in-plane Ta diffusion at the Ir(111)/TiN(111) coincidence interface (Ti-terminated TiN), 16:13 coincidence cell, rotation angle 13.9°, TiN strained by 0.8% and 0.8%
functional: DFT (r2SCAN)
remark: this method missed its lab check; an idealized interface; metastable, as the host can rebuild around the defect
energy of the pair of substitutional Ta and a vacancy on Ir sites above the most stable state of Ta there: 0.92 eV